Calculated properties

H2* dissociation to 2 H* on Mo(321) pre-covered with 10.8 O atoms/nm², cell cross-section 1.11 nm^2 by harmonic transition-state theory on optB88-vdW//rev-vdW-DF2 (remark: the same calculation in rev-vdW-DF2 missed its lab check on clean surfaces' barriers; may be too fast, as any rise to the separated fragments isn't counted) -> log10 kb (s⁻¹ per site, unit coverages) at 300 °C 2.1